Calculated properties

ωB97M-V//r²SCAN+rVV10 gives the reaction Ga(C2H5)2* → GaC2H5* + H* + C2H4(g) (β-hydride elimination; the group's β H atom goes to a surface In atom that is bonded to its site) at two bonded surface atoms (In-H and As-Ga(C2H5)2) on otherwise bare InAs(110) (1.57 nm² supercell) (remark: not checked against measurements) a forward reaction barrier, E_a,fwd of 1.99 eV and a reverse activation energy from the adsorbed products of 0.99 eV.

rev-vdW-DF2 on r²SCAN+rVV10 geometries gives the reaction Si-O + HF → Si-F + H-O of one molecule with one Si-O bond in amorphous La2Si2O7 (at the bond with the lowest transition state found) (remark: barely checked against measurements; a learned potential made the glass; probably about 0.2 eV too low, to judge by coupled cluster on molecules; the search is unsure in glasses with a metal; the molecule may have easier ways to react; the attacked bond doesn't fully break; includes the molecule's move from another atom, where it may react more easily) an E_act with respect to the molecule's most favorable state next to the bond of 0.01 eV.

r²SCAN+rVV10 gives the reaction O-H* + AlMe3 → O-AlMe2* + CH4 (first ligand exchange) on Ge(100)-(2×1), with one OH and one H on each dimer, and every OH on the same side of the row (1.28 nm² cell) (remark: this method missed its lab check on barriers) an activation barrier from the adsorbed state of 0.82 eV, a relative energy of the transition state (zero = separated reactants) of -0.68 eV and a reverse activation energy from the adsorbed products of 2.03 eV.

r²SCAN+rVV10 gives the etch step Cl2(g) → Cl (held as an anion, near the surface but with no covalent bond to it) + Cl (on the site's neighbour Si), with the surface's Si-Si parted, and Si-H formed (the first reaction of Cl2 near the Si-Si chain bond of (*Si)(*SiH)2SiH) on H-terminated Si(110) (one H per surface Si atom) (cell area 1.25 nm²) (remark: this method missed its lab check on barriers; a lower path may exist; another bond may react more easily; the path was followed in a higher electronic state) an energy barrier from the adsorbed reactants to the transition state of 0.74 eV, a transition state energy E_TS referenced to the free reactants of 0.54 eV, a reverse barrier of 0.39 eV and an overall activation barrier ΔE‡ (largest uphill difference between any state and a subsequent one) of 0.74 eV.

ωB97M-V//r²SCAN+rVV10 predicts that the reaction O-H* + Ta(NtBu)(NEt2)3 → O-Ta(NtBu)(NEt2)2* + HNEt2 (first ligand exchange) on hydroxyl-terminated α-Al₂O₃(0001), 15.3 bridging OH per nm² (1.37 nm² supercell) (remark: r2SCAN+rVV10 missed its lab check on barriers) has an E_a,fwd, largest local-minimum-to-saddle rise of 1.05 eV, a relative energy of the transition state (zero = separated reactants) of -0.33 eV and a reverse barrier relative to an intermediate state of 0.25 eV.

HSE06-D3(BJ)//r²SCAN+rVV10 with a CCSD(T) cluster correction gives the etch step (*N)2(*NH)Si(OH) + HF(g) + NH3(g) → (*N)2SiF(OH)···*NH2 + NH3(g) (HF adding across the Si-N back bond (to *NH), with NH3 as the proton's relay) on (0001)-oriented β-Si₃N₄ covered by OH and NH species at respective areal densities of 6.0 and 6.0 per nm² (cell area 1.50 nm²) (remark: r2SCAN+rVV10 missed its lab check on barriers; a higher saddle may lie on the way; a lower path may exist; a proton is already shared or passed in the adsorbed state; the saddle covers only a later part of the step; the surface is metastable, as it has a lower form) an energy barrier from the adsorbed reactants to the transition state of 1.55 eV and an overall E_a (max. rise from any state to a later one, incl. desorption) of 1.76 eV.

RPBE//r²SCAN+rVV10 predicts that the reaction O-H* + AlCl3 → O-AlCl2* + HCl (first ligand exchange) on anatase TiO₂(001) ALD starting surface with 4.7 terminal hydroxyls (OH) per nm² (1.28 nm² supercell) (remark: r2SCAN+rVV10 missed its lab check on barriers) has an E_a,fwd, largest local-minimum-to-saddle rise of 1.26 eV, a relative energy of the transition state (zero = separated reactants) of -0.03 eV and a reverse activation barrier, largest minimum-to-saddle rise of 0.81 eV.

HSE06-D3(BJ)//r²SCAN+rVV10 with a CCSD(T) cluster correction predicts that the reaction O-SiH3* + MeOH → O-SiH2(OMe)* + H2 (co-reactant's ligand exchange; following O-H* + SiH3(NiPr2) → O-SiH3* + HNiPr2; the grafted Si is bonded to one O of the surface) on α-cristobalite SiO2(101) with 4.9 single silanols per nm² (1.63 nm² cell) (remark: r2SCAN+rVV10 missed its lab check on barriers; a higher saddle may lie on the way) has an E_a (from the adsorbed state) of 1.69 eV, a transition state energy E_TS referenced to the non-interacting reactants of 0.94 eV and a reverse activation energy relative to the adsorbed products of 2.29 eV.

r²SCAN+rVV10 predicts that the reaction Cl* + H* → HCl(g) (recombinative desorption) at the two atoms of the upper terrace's last dimer (Ge-Cl and Ge-H) on otherwise bare Si(001)-2×1 surface with rebonded SB-type steps (4.73 nm² supercell) (remark: this method missed its lab check on barriers; a structure isn't fully relaxed; the saddle may be that of another motion; the steps were kept buckled, though a level form with spins is lower in some methods) has a forward reaction barrier, E_a,fwd of 1.83 eV, a reverse activation energy from the adsorbed products of 0.07 eV and an effective energy barrier including the desorption step (largest climb from any state to any later state) of 1.94 eV.

rev-vdW-DF2//r²SCAN+rVV10 predicts that the ligand transfer F* + Zn(CH3)2 → CH3* + ZnF(CH3), which hands CH3 to the added Al atom (originally bonded to 5 F) on α-AlF3(01-12) with one added AlF3 unit (1.92 nm² cell) (remark: r2SCAN+rVV10 missed its lab check on barriers) has an intrinsic activation energy (relative to the adsorbed reactant) of 1.19 eV, an apparent activation barrier relative to the separated reactants of 0.52 eV and a reverse activation energy from the adsorbed products of 1.21 eV.

HSE06-D3(BJ)//r²SCAN+rVV10 predicts that the reaction AsH2* → AsH* + H* (decomposition of an adsorbed fragment; the group's H moves to a surface As atom that is three or more bonds from its site) at two bonded surface atoms (Al-AsH2 and As-H) on otherwise bare AlAs(110) (1.36 nm² supercell) (remark: r2SCAN+rVV10 missed its lab check on barriers; a lower path may exist) has a forward reaction barrier, E_a,fwd of 1.42 eV and a reverse barrier of 0.49 eV.

r²SCAN+rVV10 gives the reaction H2O → OH* + H* (dissociative adsorption) on m-HfO₂(1̄11) surface, adsorbate-free (cell area 1.31 nm²) (remark: this method missed its lab check on barriers; a lower path may exist) an E_a (from the adsorbed state) of 0.30 eV, a transition state energy E_TS referenced to the non-interacting reactants of -1.19 eV and a reverse barrier of 0.25 eV.

r²SCAN+rVV10 gives the reaction Ga(CH3)3(g) → Ga(CH3)2* + CH3* (dissociative adsorption; Ga(CH3)2 goes to the P atom and CH3 to the In atom) at two bonded surface atoms (bare In and bare P) on bare A face of InP(111) reconstructed with 2×2 periodicity (1.80 nm² supercell) (remark: this method missed its lab check on barriers) an activation barrier from the adsorbed state of 0.15 eV, a relative energy of the transition state (zero = separated reactants) of -0.69 eV, a reverse barrier of 0.67 eV and an E_a,overall (largest energy increase from any state to a later one) of 0.15 eV.

ωB97M-V//r²SCAN+rVV10 gives the etch step *TiCl + HCl(g) → *TiCl-Cl + H (on 1 O) (HCl splitting its H-Cl bond; once the site has reacted with 1 HCl) on bare tetragonal SrTiO3(001), TiO2-ended (1.21 nm² cell) (remark: not checked against measurements; a higher saddle may lie on the way; the saddle covers only a later part of the step; the saddle may be that of another motion) an intrinsic activation energy (relative to the adsorbed reactant) of 0.32 eV and an apparent activation barrier relative to the separated reactants of -0.44 eV.

r²SCAN+rVV10 predicts that the ligand transfer F* + HCl → Cl* + HF, which hands Cl to a top Sn atom (originally bonded to 5 O and 1 F) on fluorine-terminated rutile SnO₂(110) at 9.3 F nm⁻² (1.29 nm² supercell) (remark: this method missed its lab check on barriers; sensitive to the slab's thickness) has an intrinsic activation energy (relative to the adsorbed reactant) of 0.86 eV, an apparent activation barrier relative to the separated reactants of 0.53 eV, a reverse activation energy from the adsorbed products of 1.16 eV and an overall activation barrier including product desorption (maximum energy increase from any state to a subsequent one) of 0.86 eV.

r²SCAN+rVV10 predicts that the reaction Hf-O + NH3 → Hf-NH2 + H-O of one molecule with one Hf-O bond in amorphous HfAl₂O₅ network (at one representative 2.12 Å Hf–O bond, attacked Hf coordinated by 6 O, leaving O by 2 Al and 1 Hf at 117° and 132° to that bond) (remark: barely checked against measurements; a learned potential made the glass; other bonds change too; probably about 0.2 eV too low, to judge by coupled cluster on molecules; the search is unsure in glasses with a metal; includes the molecule's move from another atom, where it may react more easily; the attacked bond doesn't fully break) has an E_act with respect to the molecule's most favorable state next to the bond of 2.07 eV.

r²SCAN+rVV10 gives the reaction Ta-N + NH3 → Ta-NH2 + H-N of one molecule with one Ta-N bond in amorphous Ta₃N₅ network (one bond selected for low TS and product energies, r = 2.2 Å, CN(attacked Ta) = 6 N, CN(leaving N) = 3 Ta, angles to the bond at the leaving atom 94° and 172°) (remark: barely checked against measurements; a learned potential made the glass; other bonds change too; probably about 0.2 eV too low, to judge by coupled cluster on molecules; the search is unsure in glasses with a metal; next to no barrier is left with zero-point energy; the attacked bond doesn't fully break) an E_act with respect to the molecule's most favorable state next to the bond of 0.03 eV.

RPBE//r²SCAN+rVV10 gives the etch step (*C)SiF3 + HF(g) + H2O(g) → *CH + H2O(g) + SiF4(g) (HF breaking the last Si-C back bond, with H2O as the proton's relay; once the site has reacted with 2 HF) on 4H-SiC(0001) with a monolayer of H (one on each outermost Si atom) (cell area 0.98 nm²) (remark: r2SCAN+rVV10 missed its lab check on barriers; a barrierless path may exist; a higher saddle may lie on the way; a lower path may exist; on the hexagonally stacked one of this polytype's two terraces; the saddle covers only a later part of the step) an energy barrier from the adsorbed reactants to the transition state of 1.68 eV and a transition state energy E_TS referenced to the free reactants of 1.38 eV.

RPBE//r²SCAN+rVV10 gives the reaction PH3(g) + CH3* → PH2* + CH4(g) (exchange with a surface group; the molecule's H atom bonds to the surface group's C atom, and the rest of the molecule stays on the surface) at a surface Ga atom on otherwise clean GaSb(110) (a neighbouring Sb bears H, 1.58 nm² cell) (remark: not checked against measurements) an activation barrier from the adsorbed state of 1.30 eV, a relative energy of the transition state (zero = separated reactants) of 1.10 eV and a reverse activation energy from the adsorbed products of 1.64 eV.

r²SCAN+rVV10 predicts that the reaction Nb-O + NH3 → Nb-NH2 + H-O of one molecule with one Nb-O bond in amorphous Nb₂O₅ network (single reaction site picked for a low TS: breaking bond 3.39 Å, first shell of attacked Nb 5 O, first shell of leaving O 2 Nb, angles to the bond at leaving atom 113° and 134°) (remark: barely checked against measurements; a learned potential made the glass; other bonds change too; probably about 0.2 eV too low, to judge by coupled cluster on molecules; the search is unsure in glasses with a metal; includes the molecule's move from another atom, where it may react more easily; the attacked bond doesn't fully break) has an E_act with respect to the molecule's most favorable state next to the bond of 0.98 eV.

rev-vdW-DF2 on r²SCAN+rVV10 geometries predicts that the reaction Si-O + NH3 → Si-NH2 + H-O of one molecule with one Si-O bond in amorphous Zn₂SiO₄ network (at a representative 1.63 Å Si–O bond, with the attacked Si coordinated by 4 O, and the leaving O by 1 Si and 2 Zn at 124° and 129° to that bond) (remark: barely checked against measurements; a learned potential made the glass; other bonds change too; probably about 0.2 eV too low, to judge by coupled cluster on molecules; the search is unsure in glasses with a metal; includes the molecule's move from another atom, where it may react more easily; the attacked bond doesn't fully break) has an E_act with respect to the molecule's most favorable state next to the bond of 1.60 eV.

RPBE//r²SCAN+rVV10 gives the etch step *GaF + F2(g) → *GaF-F + F (on 1 As), where F is shared with Ga (F2 splitting its F-F bond; once the site has reacted with 1 F2) on bare (110) surface of GaAs (cell area 1.35 nm²) (remark: not checked against measurements; a barrierless path may exist; a higher saddle may lie on the way; a lower path may exist; the molecule first splits at other atoms; the saddle covers only a later part of the step) an activation barrier with respect to the path's initial configuration of 0.42 eV and a transition state energy E_TS referenced to the free reactants of -4.71 eV.

RPBE//r²SCAN+rVV10 predicts that the reaction TiCl4 → TiCl3* + Cl* (dissociative adsorption) on bare β-Ga₂O₃(010) surface (1.37 nm² supercell) (remark: r2SCAN+rVV10 missed its lab check on barriers; a higher saddle may lie on the way; a lower path may exist; other bonds change too; the saddle covers only a later part of the step) has a barrier height with respect to the start of the path of 0.00 eV and a relative energy of the transition state (zero = separated reactants) of -1.44 eV.

RPBE//r²SCAN+rVV10 gives the reaction Al(CH3)2* → AlCH3* + CH3* (decomposition of an adsorbed fragment; the group's CH3 moves to a surface In atom that is three or more bonds from its site, and its Al atom bonds to a surface N atom that is two bonds from its site) at two bonded surface atoms (In-H and N-Al(CH3)2) on otherwise bare InN(101̄0) (1.61 nm² supercell) (remark: r2SCAN+rVV10 missed its lab check on barriers) an E_a,fwd, largest local-minimum-to-saddle rise of 0.12 eV and a reverse barrier of 0.56 eV.

RPBE//r²SCAN+rVV10 predicts that the reaction N-H* + BCl3 → N-BCl2* + HCl (first ligand exchange) on AlN(101̄0) slab whose top Al atoms each carry one NH₂ and whose top N atoms each carry one H (cell area 0.93 nm²) (remark: r2SCAN+rVV10 missed its lab check on barriers) has an E_a (from the adsorbed state) of 0.25 eV, a transition state energy E_TS referenced to the non-interacting reactants of -0.13 eV and a reverse reaction barrier, measured from an intermediate of 0.24 eV.

RPBE//r²SCAN+rVV10 gives the etch step (*NH)2(*O)Si(OH) + HF(g) + NH3(g) → (*NH)2(*O)SiF + H2O(g) + NH3(g) (HF replacing OH, with NH3 as the proton's relay) on NH₂/OH/NH-terminated a-Si₂N₂O (1.7, 3.4 and 3.4 groups/nm², respectively) (cleavage of the 1.62 Å bond of the Si initially coordinated by O at 1.62 and 1.66 Å and N at 1.70 and 1.73 Å, cell area 1.18 nm²) (remark: r2SCAN+rVV10 missed its lab check on barriers; a higher saddle may lie on the way; a proton is already shared or passed in the adsorbed state; its edge-sharing tetrahedra may be unusually reactive; one patch of a glass that a learned potential made; one site of one small amorphous model; the saddle covers only a later part of the step; the surface is metastable, as it has a lower form) an energy barrier from the adsorbed reactants to the transition state of 1.43 eV and an overall E_a (max. rise from any state to a later one, incl. desorption) of 1.43 eV.

rev-vdW-DF2//r²SCAN+rVV10 predicts that the etch step HF(g) → F (on 1 Zr) + H (on 1 O) (HF splitting its H-F bond, starting over Zr and O) on hydroxylated monoclinic ZrO2(-111), with 2.3 terminal OH, 2.3 bridging OH and 2.3 H2O per nm² (1.33 nm² cell) (remark: not checked against measurements) has an energy barrier from the adsorbed reactants to the transition state of 0.06 eV, a transition state energy E_TS referenced to the free reactants of -0.66 eV and a reverse barrier of 0.72 eV.

PBE0-D3(BJ) on r²SCAN+rVV10 geometries predicts that the reaction Si-O + H2S → Si-SH + H-O of one molecule with one Si-O bond in B- and P-doped silica glass with B:P:Si = 3:2:14 (simulated as Si₂₈B₆P₄O₇₅) (for the bond that gave the lowest TS in the search) (remark: barely checked against measurements; the glass is a bond-switching model; probably about 0.2 eV too low, to judge by coupled cluster on molecules) has an E_act with respect to the molecule's most favorable state next to the bond of 1.25 eV.

rev-vdW-DF2 on r²SCAN+rVV10 geometries predicts that the reaction La-O + NH3 → La-NH2 + H-O of one molecule with one La-O bond in amorphous La₂O₃ network (for one 2.36 Å La–O linkage taken as typical, its attacked La having 6 bonds to O and its outgoing O bridging 4 La at 100°, 120° and 133° to the linkage) (remark: barely checked against measurements; a learned potential made the glass; other bonds change too; probably about 0.2 eV too low, to judge by coupled cluster on molecules; the search is unsure in glasses with a metal; includes the molecule's move from another atom, where it may react more easily; the attacked bond doesn't fully break; a higher saddle may lie on the way) has an E_act with respect to the molecule's most favorable state next to the bond of 0.76 eV.

HSE06-D3(BJ)//r²SCAN+rVV10 gives the etch step *GaF + HCl(g) → *GaF-Cl + H (on 1 N) (HCl splitting its H-Cl bond) on GaN(101̄0) with each surface Ga terminated by one F and each surface N by one H (cell area 0.99 nm²) (remark: not checked against measurements) an energy barrier from the adsorbed reactants to the transition state of 2.62 eV, a transition state energy E_TS referenced to the free reactants of 2.16 eV and a reverse barrier of 1.74 eV.

r²SCAN+rVV10 predicts that the reaction Si-C + HBr → Si-Br + H-C of one molecule with one Si-C bond in amorphous SiOCN (hydrogen content 11 at.%, cell composition Si₄₀O₄₀N₁₈C₁₀H₁₄) (for the bond that gave the lowest TS in the search) (remark: barely checked against measurements; the glass is a bond-switching model; probably about 0.2 eV too low, to judge by coupled cluster on molecules) has an E_act with respect to the molecule's most favorable state next to the bond of 1.08 eV.

RPBE//r²SCAN+rVV10 gives the reaction F* + BF2* → BF3 (ligand's removal by a reducing agent's fragment; following BF3 → BF2* + F*; the grafted B is bonded to three Ta of the surface) on bare Ta(110) (1.23 nm² cell) (remark: not checked against measurements) a forward reaction barrier, E_a,fwd of 0.63 eV and a reverse activation energy from the adsorbed products of 0.11 eV.